[RPBE] diffusive transport of manganese along the Σ3[1-10](112) symmetric tilt GB in molybdenum (bcc) (remark: the same calculation in r2SCAN missed its lab check): activation energy including any defect formation (along [1-10]) = 3.63 eV, activation energy including any defect formation (along [11-1]) = 3.62 eV, activation energy in the easiest direction minus the bulk's = -0.20 eV, activation energy in the easiest direction minus the bulk's, plus the segregation energy = -0.31 eV